First-principles data

With WC, we obtain for NbMoSi2C4 (P3m1) (P3m1 order with 30% unlike pairs) (remark: doubtful: it includes the strain energy of another functional's geometry) an energy relative to the P3m1 order with 40% unlike pairs of -57.01 meV/atom.